DFT results

When triclinic C$_{14}$H$_{14}$CuN$_{4}$O$_{8}$ in #2 is calculated with r2SCAN+rVV10, the elastic tensor component C$_{24}$ is 0.8 GPa, the elastic tensor component C$_{25}$ is -2.9 GPa, the elastic tensor component C$_{26}$ is -2.0 GPa, the elastic tensor component C$_{34}$ is -10.6 GPa, the elastic tensor component C$_{35}$ is -8.3 GPa and the elastic tensor component C$_{36}$ is -0.4 GPa.